DFT results

With PBEsol+D3(BJ), we obtain for InGeTe in R-3m a calculated gap between filled and empty levels of 0.000 eV. With HSE06, we obtain for neutral antisite Sn on the As sublattice in SnGaBa2As in P-1 (30-site supercell) a calculated gap between filled and empty levels of 0.099 eV, a net spin moment of the cell of 1 μB and a largest spin moment on one atom of 0.191 μB. Calculations on Sb substituting for Te (7-fold site) in KNaPtTe2 in Cmc21 (1 in 12) with r2SCAN0 yield a calculated gap between filled and empty levels of 1.654 eV, a net spin moment of the cell of 1 μB and a largest spin moment on one atom of 0.293 μB. Calculations on Si6CGe5 in C222 with PBEsol yield a calculated gap between filled and empty levels of 0.000 eV. Calculations on Si incorporated on the As sublattice (site 2 of 2) in ordered InAs0.75Sb0.25 in I-42m (sublattice concentration 1/12) with r2SCAN yield a calculated gap between filled and empty levels of 0.000 eV. Calculations on S incorporated on the Cl sublattice in PtFr2Cl6 in Fm-3m (sublattice concentration 1/24) with HSE03 yield a calculated gap between filled and empty levels of 1.554 eV, a net spin moment of the cell of 1 μB and a largest spin moment on one atom of 0.526 μB. With HSE06+D3(BJ), we obtain for Sn incorporated on the Te sublattice (site 1 of 5) in diindium pentatelluride(I) (x_Sn = 10%) a calculated gap between filled and empty levels of 0.109 eV. Calculations on a neutral Ge vacancy (site 2 of 2) in GeSi5 in R3 (48-atom cell) with LDA yield a calculated gap between filled and empty levels of 0.000 eV. With LDA, we obtain for As incorporated on the Te sublattice (site 4 of 5) in Cd2Pb5Se2Te5 in Cm (sublattice concentration 1/15) a calculated gap between filled and empty levels of 0.000 eV. With vdW-DF3-opt2, we obtain for GaInNAs in Pmc21 a calculated gap between filled and empty levels of 0.000 eV. Calculations on neutral interstitial Fe in FeZnPO5 in P-1 (32-site supercell) with HISS yield a calculated gap between filled and empty levels of 0.827 eV, a net spin moment of the cell of 4 μB and a largest spin moment on one atom of 4.261 μB. With GAM, we obtain for B incorporated on the C sublattice (4-fold site) in Al6C3N2 in R-3m (sublattice concentration 1/12) a calculated gap between filled and empty levels of 0.000 eV.